Calculated properties

| Compound | Symmetry | System | Theory | Remark | Result |
|---|---|---|---|---|---|
| gaseous MoF5 | - | name: molybdenum pentafluoride | binary-encounter-Bethe (BEB) theory on G0W0 levels//ωB97X-D3(BJ) | not checked against measurements | total EI cross section (12 eV) 0.0444 Å²; total EI cross section (15 eV) 0.139 Å²; total EI cross section (20 eV) 1.40 Å²; total EI cross section (30 eV) 4.40 Å²; total EI cross section (50 eV) 7.64 Å²; total EI cross section (70 eV) 9.12 Å² |
| ferroelectric orthorhombic HfO2 | - | La–Zr complex (La(Hf)–Zr(Hf)), charge 0, spin 1/2, about C1 symmetry, nucleus: Zr with 7 O at 1.98 to 2.31 Å, part of the defect, 3.69 Å from the atom with the most spin | r²SCAN on HSE06 geometries | a lower, rearranged state exists; the isotropic part is numerically unsure by about 3 MHz; the electron may be partly the host's own; the isotropic part lacks core polarization; in a test radical the isotropic part was over 25% off the all-electron value | isotropic ⁹¹Zr HFCC 0.02 MHz |
| reaction TiCpCl3* → TiCpCl2* + Cl* on Si-terminated C54-TiSi2(111) precovered with 7.3 CH3 per nm² | - | simulation cell of 1.36 nm² in the surface plane | r²SCAN+rVV10//rev-vdW-DF2 | the same calculation in rev-vdW-DF2 missed its lab check on clean surfaces' barriers; the barrier may be too high, as the path starts above the reactants' lowest state; the surface itself rearranges; counts from the reactant's rearranged layer; the top may be too high, as its layer is in a higher form than the reactant's; may include a further rebuilding of the surface; it binds differently on the clean surface | ΔETS relative to the clean surface (gas-phase reference for both) 0.57 eV |
| cubic CoSi | P2_13, No. 198 | unsupported (111) film with a thickness of 0.76 nm, made, 12 atomic layers, inequivalent faces, top face Co-terminated and cut 0.71 Å above the next Si layer, ordered Cl overlayer of 3 atoms/nm² on the top face, T = 300 K, transport along [1-21] | PBEsol on rescaled r²SCAN geometries | not checked against measurements; functionals differ widely on its moments | G_ball/W 2.61 G₀/nm; conductance per unit cross-section in the ballistic limit 0.266 ×10¹⁵ S/m²; bulk-normalized ballistic conductance per area 3.47; relative conductivity σ/σ_bulk (constant-τ approximation, same τ for both) 1.95; percentage of ballistic conductance carried by majority-spin electrons 30 %; G_bal/G_bal,clean along the same crystal direction 0.936 |
| bare GaAs(110) | - | band of the symmetric C-H stretch of CH3 bonded to N (2 modes per cell) at the reacting site after the step SiMe3(NMe2) → SiMe3* + NMe2*, 1.4 nm² cell | PBEsol | the product may have lower forms | intensity-weighted average harmonic wavenumber 2838 cm^-1 |
| *CH3CH2I → *CH2CH2I + *H on Mo(110) predosed with fluorine to 10.7 atoms nm⁻² | - | simulation cell of 1.12 nm² in the surface plane | rev-vdW-DF2 | the layer has a lower arrangement that the search missed; the barrier may be too high, as the path starts above the reactants' lowest state; the layer rearranges into a higher form than its reference, and a lower one may exist | r(C···H) of the scissile bond in the transition structure 1.53 Å; modulus of the imaginary harmonic frequency of the transition structure on a rigid slab 1022 cm^-1; q_ads(TS), net Bader charge -0.12 e; ZPVE correction to the forward barrier height -0.16 eV |
| theta-Al2O3 | C2/m | F on O's site next to interstitial H, charge +1, spin 1/2, on the O site with 3 Al at a mean 1.83 Å, about C1 symmetry, nucleus: H with 1 O at 1.44 Å, part of the defect and with the most spin | r²SCAN on HSE06 geometries | this charge is never the stable one | isotropic ¹H HFCC a_iso 820 MHz; ¹H anisotropic hyperfine constant b (A∥ = a + 2b) 11.9 MHz; Voronoi spin population of the atom 0.502 electrons |
| gaseous AlH3(C2H4) | - | name: (ethylene)trihydridoaluminium | binary-encounter-Bethe (BEB) theory on G0W0 levels//ωB97X-D3(BJ) | not checked against measurements | kiz (Maxwellian, Te = 2 eV) 2.7e-16 m³/s; kiz (Maxwellian, Te = 3 eV) 2.4e-15 m³/s; kiz (Maxwellian, Te = 5 eV) 1.5e-14 m³/s; kiz (Maxwellian, Te = 10 eV) 7.7e-14 m³/s |
| otherwise H-terminated diamond (110) surface | - | reaction NH3(g) → NH2* + H* (dissociative adsorption) at two bonded surface atoms (bare C and bare C), 1.07 nm² slab cell | transition-state theory on RPBE//r²SCAN+rVV10 | r2SCAN+rVV10 missed its lab check on barriers | log10(rate/s⁻¹) per free site from the gas at 1 Torr, 700 °C -6.7; log10(rate/s⁻¹) per free site from the gas at 1 Torr, 900 °C -5.2; log10(rate/s⁻¹) per free site from the gas at 1 Torr, 1100 °C -4.1 |
| zircon-type ZrSiO4 | - | Au interstitial defect (Au(i)), under the most favourable growth conditions for the dopant, Δμ_Au = 0 eV relative to the elemental phase | r²SCAN with HSE06 band edges | a lower state may be missing; an unsure finite-size correction; not checked against measurements | E_form at the VBM (q = +4) 0.22 eV; E_form at the VBM (q = +3) 0.36 eV |
| a-In–Ga–Zn–O with cation ratio In:Ga:Zn = 2:3:1 | - | O atom (bonded to 1 In and 2 Ga; 2.96 Å from the defect) at an O vacancy with one H 2.1 Å away (charge -1; as H on metal; the missing O was bonded to 1 In and 2 Ga; the metals nearest to the vacant site are Ga at 1.6 Å, Ga at 1.6 Å, In at 2.3 Å, Ga at 3.5 Å and Ga at 3.8 Å) | LAK on r²SCAN geometries | such values missed their lab check; a learned potential made the glass; metals trap two of the electrons, and in HSE06 such forms are almost never as stable as charge +1; the sign means little, as η is near 1 | electric quadrupole coupling constant C_Q of the O-17 nucleus 4.04 MHz |
| regular bond between Si and N near the interface of nitrided SiO2/Si(001) | - | 1.5 Å into the amorphous SiO2 from interface 1, total charge 0, reaction: Si-N + HCl → Si-Cl + H-N | HISS + transition-state theory with a kT/h prefactor | one path at one site in one model; may include a change elsewhere in the stack; not checked against measurements | log₁₀ of the forward reaction rate (s⁻¹) including zero-point energy at 125 °C -24.5; log₁₀ of the forward reaction rate (s⁻¹) including zero-point energy at 400 °C -9.0; log10 k_−1 (k_−1 in s⁻¹, reverse step, ZPE-corrected) at 125 °C -18.3; log10 k_−1 (k_−1 in s⁻¹, reverse step, ZPE-corrected) at 400 °C -5.3 |
| 4H-SiC | P63mc | Cl on C's site, 4H polytype, hexagonal (h) C site, neutral, 1 unpaired electron, 1e20 defects/cm³ | PBEsol (partly with r²SCAN force constants) + T-matrix and Boltzmann transport | the same calculation in r2SCAN missed its lab check; leaves out scattering by the defect's spin or reorientation; from a small supercell, whose images affect the defect strongly | in-plane (⊥ c) lattice thermal conductivity at 300 K 197 W/(m K); κph(300 K) along c 175 W/(m K) |
| OH⁻-mediated Si–Si scission of SiH3-SiH3 (a cluster representing silicon) in aqueous medium | - | associative pathway, 2 additional explicit waters, etchant concentration 1 mol/L | PBE0-D3(BJ)/SMD//B3LYP-D4 | this method missed its lab check; the change with temperature is unreliable | log10(k_Eyring/s⁻¹) per bond at 80 °C with 1 mol/L etchant 5.6 |
| amorphous InGaO_x (In/Ga = 2/1) | - | O atom (neighbours Ga at 1.84 Å (which has 4 O), In at 2.18 Å (6 O), In at 2.26 Å (5 O); 2.58 Å from the defect) at interstitial H (charge -1; as H on metal; nearest metals Ga at 1.6 Å, In at 2.5 Å, In at 2.8 Å, In at 3.0 Å and Ga at 3.2 Å) | r2SCAN | such values missed their lab check; a learned potential made the glass; usually not the lowest form at this charge | electric quadrupole coupling constant C_Q of the O-17 nucleus 4.19 MHz; electric field gradient asymmetry parameter 0.29 |
| pristine GaN(10-10) | - | ordered monolayer of the alcohol C8H18O (R-OH → RO* + H*, R = octyl, H* on a surface anion), 2-molecule cell, 2.43 molecules/nm² | rev-vdW-DF2 | this kind of calculation missed its lab check | monolayer thickness d between the uppermost atoms of the uncoated substrate and of the molecules, neglecting H 6.1 Å |